Q: What does MACE-MPA-0+D3(BJ) (machine-learned potential) give for K2CuIrH6 (P-3m1) (remark: without LO-TO splitting)?
A: The highest-frequency Γ mode without LO–TO splitting is 1901 1/cm.

Task: estimate the PBEsol result for Ag3Cd2BiO6 (C2/m) (-3% isotropic strain within the (010) plane) (remark: without LO-TO splitting).
Answer: highest-frequency Γ mode without LO–TO splitting 604 1/cm

Q: What does PBEsol give for Ti4NO (P2/m) (remark: without LO-TO splitting)?
A: The highest-frequency Γ mode without LO–TO splitting is 593 1/cm.

Q: What does PBEsol give for Ba2SrPbPt2O6 (Cm) (remark: without LO-TO splitting)?
A: The highest-frequency Γ mode without LO–TO splitting is 607 1/cm.

Q: What does PBEsol give for MgCdZn3Se5 (R3m) (on the lattice of MgCdZn3S5) (remark: without LO-TO splitting)?
A: The highest-frequency Γ mode without LO–TO splitting is 390 1/cm.

Task: estimate the LDA result for Pb2GeSe2Te (P3m1) (remark: without LO-TO splitting).
Answer: highest-frequency Γ mode without LO–TO splitting 170 1/cm

Q: What does rev-vdW-DF2 give for Pt2SeS (Fmmm) (remark: without LO-TO splitting)?
A: The highest-frequency Γ mode without LO–TO splitting is 385 1/cm.

Task: estimate the PBEsol result for Hf3Pd (P4/mmm) (remark: without LO-TO splitting).
Answer: highest-frequency Γ mode without LO–TO splitting 159 1/cm

Q: What does N12 give for HgZn3Se2Te2 (P3m1) ([11-20] axis strained uniaxially by +3%) (remark: without LO-TO splitting)?
A: The highest-frequency Γ mode without LO–TO splitting is 217 1/cm.

Q: What does r2SCAN give for GaAl3P3N (Pmm2) (remark: without LO-TO splitting)?
A: The highest-frequency Γ mode without LO–TO splitting is 543 1/cm.

Q: What does PBEsol give for InSn (Pm-3m) (remark: without LO-TO splitting)?
A: The highest-frequency Γ mode without LO–TO splitting is 90 1/cm.

Task: estimate the HSE03+SOC result for Cu2HgBr2I2 (P1) (remark: without LO-TO splitting).
Answer: highest-frequency Γ mode without LO–TO splitting 146 1/cm